Calculated properties

At the r2SCAN meta-GGA level, Y5Te in P4/mmm, tetragonal shows an average net Bader charge per Te atom of -1.58 e.

At the r2SCAN+rVV10 level, Ba8AuSb5 in I-4 shows an average net Bader charge per Ba atom of 1.26 e, an average net Bader charge per Au atom of -0.98 e and an average net Bader charge per Sb atom of -1.83 e.

At the r2SCAN meta-GGA level, Nb2FePt9 in P4/mmm, tetragonal shows an average net Bader charge per Nb atom of 1.73 e, an average net Bader charge per Fe atom of 0.95 e and an average net Bader charge per Pt atom of -0.49 e.

At the r2SCAN meta-GGA level, LaFeCo3B in P6/mmm shows an average net Bader charge per La atom of 1.35 e, an average net Bader charge per Fe atom of 0.04 e, an average net Bader charge per Co atom of -0.29 e and an average net Bader charge per B atom of -0.52 e.

According to r2SCAN meta-GGA, HfAu6Zn6 in P6/mmm, hexagonal has an average net Bader charge per Hf atom of 1.90 e, an average net Bader charge per Au atom of -0.74 e and an average net Bader charge per Zn atom of 0.42 e.

According to r2SCAN meta-GGA, Ni3Rh4Ir2 in C2/m, monoclinic has an average net Bader charge per Ni atom of 0.24 e, an average net Bader charge per Rh atom of -0.07 e and an average net Bader charge per Ir atom of -0.21 e.

At the r2SCAN meta-GGA level, Sc2MgTiO in P4/mmm shows an average net Bader charge per Sc atom of 0.98 e, an average net Bader charge per Ti atom of -0.99 e and an average net Bader charge per O atom of -1.61 e.

According to r2SCAN meta-GGA, Cd3(BO3)(PO4) in Pna2_1, orthorhombic has an average net Bader charge per Cd atom of 1.39 e, an average net Bader charge per B atom of 2.41 e, an average net Bader charge per P atom of 3.86 e and an average net Bader charge per O atom of -1.49 e.